First-principles data

[transition-state theory on r2SCAN+rVV10] TiN (100), bare, reaction [C5H7O2]* + Mo(C6H6)2 → [C5H7O2]Mo(C6H6)* + C6H6 at a full inhibitor layer of acetylacetone (enol) (bound by Hacac → C5H7O2* + ½ H2; 3.4 per nm²), less one molecule per cell,, 1.78 nm² surface unit cell, gas-phase pressure of 10 Pa (remark: not checked against measurements; a structure isn't fully relaxed; from a constrained structure, not a true saddle; the top may be a constrained point on the way into the layer; with estimated vibrations): log10 of the reaction probability per surface collision at 250 °C = -15.6